Calculated properties

(101)-oriented SiO2 in the alpha-cristobalite phase with 4.9 surface F atoms per nm², etch step (*O)3SiF + HF(g) → (*O)2SiF2 + *OH (HF breaking the Si-O back bond), 1.63 nm² cell by r²SCAN+rVV10 => highest occupied level of the slab (before the step, relative to vacuum) -9.39 eV, lowest unoccupied level of the slab (before the step, relative to vacuum) -2.33 eV, change in the cell's outward dipole (at the transition state, from the surface before the step) -0.02 e Å